formula; system; method; remark; highest stable q [e]; minimum stable charge [e]
ZnO; sodium dopant on a zinc site next to a silver dopant on a zinc site; HSE06; shallow levels aren't counted; 0; -2